{"formula": "LaNi2In", "sg": "P63/mmc", "xc": "optB88-vdW", "DOS within ~0.4 eV of E_F [states/eV per atom]": 0.736}
{"formula": "Y2VIr2Rh", "sg": "C2/m", "xc": "LDA", "DOS within ~0.4 eV of E_F [states/eV per atom]": 0.617}
{"formula": "La4Ni3Sb8", "sg": "P-4m2", "case": "neutral Ni vacancy (site 2 of 3), 30-atom cell", "xc": "HSEsol", "remark": "doubtful", "DOS within ~0.4 eV of E_F [states/eV per atom]": 0.436}
{"formula": "cubic LiWF₆", "sg": "Fm-3m, cubic", "case": "Mg replacing Li (MgLi), sublattice concentration 1/4", "xc": "r2SCAN+SOC", "remark": "doubtful: the average over energy may be far from the value at the Fermi level itself, and can even change the other way", "DOS within ~0.4 eV of E_F [states/eV per atom]": 0.693}
{"formula": "lautite (CuAsS)", "xc": "r2SCAN", "DOS within ~0.4 eV of E_F [states/eV per atom]": 0.073}
{"formula": "BaSnZnSb2", "sg": "Cc", "case": "neutral Ba vacancy, 30-atom cell", "xc": "PBEsol", "remark": "doubtful", "DOS within ~0.4 eV of E_F [states/eV per atom]": 0.213}
{"formula": "Ca8Bi5S", "sg": "I-4", "case": "In substituting for Bi (site 1 of 2), 1 in 10", "xc": "vdW-DF3-opt2", "DOS within ~0.4 eV of E_F [states/eV per atom]": 0.293}
{"formula": "orthorhombic Sr₄Zn₃Ge", "sg": "Pmm2, orthorhombic", "case": "neutral Zn interstitial (Znᵢ), 32-atom supercell", "xc": "HSE06", "DOS within ~0.4 eV of E_F [states/eV per atom]": 0.548}